According to r²SCAN, LaCo2Ni3 [Pmma] has a plasma energy ħω_p of 3.27 eV, an rms electron group velocity at E_F of 3.10 ×10⁵ m/s, a bulk resistivity × electron mean free path of 17.6 ×10⁻¹⁶ Ω m², a lowest free-carrier plasma energy of 3.04 eV, a highest plasma frequency ω_p in any direction of 3.66 eV and an electrical resistivity times electron mean free path (ρ·λ) for transport along the best axis of 14.7 ×10⁻¹⁶ Ω m².

According to HSE06, monoclinic ZnCo₃(P₂O₇)₂ [P2₁/c, monoclinic] has a maximum absolute local magnetic moment on Co (atomic-sphere integration) of 2.63 μB.